formula	case	functional	remark	result
O vacancy with added H and F near the interface of SiO2 on Si0.75Ge0.25(001) strained to Si	0.3 angstroms inside the Si0.75Ge0.25 from interface 1	hybrid DFT (HSE06)	one site in one model; a metastable level; this method missed its lab check	transition level above valence band of Si0.75Ge0.25 (+2/+1) 0.51 eV
interstitial H near the interface of pseudomorphic Si on Si0.75Ge0.25(001)	bonded to 2 Si (charge +1) or 1 Si (charge -1), 6.8 Å into Si from interface 1	TASK	one site in one model; its depth differs with its charge; the same calculation in HSE06 missed its lab check	transition level above valence band of Si0.75Ge0.25 (+1/-1) 0.47 eV
germanium vacancy near the interface of HfO2/SiO2 on Si0.75Ge0.25(001) coherently strained to Si	at 4.5 Å into Si0.75Ge0.25 off interface 4, the Si0.75Ge0.25 (001) lower face bordering SiO2, with bonds to 1 Ge and 3 Si	hybrid DFT (HSE06)	one site in one model; a nearby site is lower; a lower state of another sort isn't counted; not converged with the cell's size; this method missed its lab check	transition level above valence band of Si0.75Ge0.25 (+1/0) 0.12 eV; transition level below conduction band of Si0.75Ge0.25 (+1/0) 0.80 eV; transition level above valence band of amorphous HfO2 (+1/0) 3.61 eV; transition level below conduction band of amorphous HfO2 (+1/0) 1.95 eV; transition level above valence band of amorphous SiO2 (+1/0) 4.17 eV; transition level below conduction band of amorphous SiO2 (+1/0) 3.30 eV